Calculations on the reaction O-Sn(NMe2)3* + H2 → O-SnH(NMe2)2* + HNMe2 (co-reactant's ligand exchange; following O-H* + Sn(NMe2)4 → O-Sn(NMe2)3* + HNMe2; the grafted Sn is bonded to one O of the surface) on α-cristobalite SiO2(101) with 4.9 single silanols per nm² (1.63 nm² cell) with HSE06-D3(BJ)//r²SCAN+rVV10 (remark: not checked against measurements) yield a pre-reaction adsorption energy (negative = energetically favorable) of -0.11 eV, an energy of reaction ΔEr (reactants and products both separated) of -0.10 eV, an energy of reaction with all products still adsorbed, relative to the isolated reactants of -0.60 eV and an energy of desorption of the volatile reaction product of 0.49 eV.

With HSE06-D3(BJ)//r²SCAN+rVV10 with a ωB97M-V cluster correction, we obtain for the etch step (*Ge)(*GeH)GeF2 + HCl(g) → (*GeH)GeClF2 + *GeH (HCl breaking the Ge-Ge back bond; once the site has reacted with 1 HF) on Ge(110) with a monolayer of H (one on each outermost Ge atom) (cell area 1.36 nm²) (remark: not checked against measurements) an energy of adsorption before reaction (negative = favourable) of -0.21 eV and an E_rxn (product minus isolated reactants) of -0.70 eV.

Calculations on the etch step (*N)2(*NH)SiF + CHF3(g) → (*N)2SiF2 + *NH(CHF2) (CHF3 breaking the Si-N back bond (to *NH)) on amorphous Si3N4 with F and NH surface densities of 4.3 and 4.3 nm⁻², respectively (site: Si, initial bonds: F 1.59 Å, N 1.69 Å, N 1.80 Å, N 1.84 Å, bond broken: 1.69 Å, cell area: 1.16 nm²) with HSE06-D3(BJ)//r²SCAN+rVV10 (remark: not checked against measurements; one patch of a glass that a learned potential made; one site of one small amorphous model; the surface is metastable, as it has a lower form) yield an energy of adsorption before reaction (negative = favourable) of -0.30 eV.

Calculations on the reaction Si-H* + SiH2Me2 → Si-SiHMe2* + H2 (ligand exchange on a hydrogen-ended surface) on (2×1) dimer reconstruction of silicon (100) bearing one chemisorbed hydrogen atom on each dimer atom (cell area 1.18 nm²) with rev-vdW-DF2//r²SCAN+rVV10 (remark: not checked against measurements) yield a pre-reaction adsorption energy (negative = energetically favorable) of -0.30 eV, an energy of reaction ΔEr (reactants and products both separated) of -0.34 eV, an energy of reaction with all products still adsorbed, relative to the isolated reactants of -0.37 eV and an energy of desorption of the volatile reaction product of 0.03 eV.